Calculated properties

## NiCuAl2 [P4/mmm]
PET-OMat-S (machine-learned potential) results
remark: without LO-TO splitting
ω_max(Γ): 346 1/cm

## GaHSnSr [No. 156], under biaxial strain of -0.8% in the (0001) plane
MACE-MPA-0 (machine-learned potential) results
remark: without LO-TO splitting
ω_max(Γ): 1126 1/cm